Simulation summary

* the gas-phase dissociative electron attachment e⁻ + ZrOI2 → ZrI2 + O⁻: ωB97M-V//ωB97X-D3(BJ) (remark: not checked against measurements) thermochemical threshold Eth(0 K) 6.10 eV
* OH adsorbed on a bare anatase TiO₂(101) slab, undissociated, 0.86 molecules/nm²: r²SCAN+rVV10 adsorption-induced deformation energy of the surface 0.20 eV, adsorbate deformation energy 0.00 eV, ΔE_int of the deformed adsorbate and slab -1.12 eV, nonlocal dispersion contribution to the adsorption energy -0.11 eV, ZPE change on adsorption 0.11 eV, highest normal-mode wavenumber of the adsorbate in the harmonic approximation 3707 cm^-1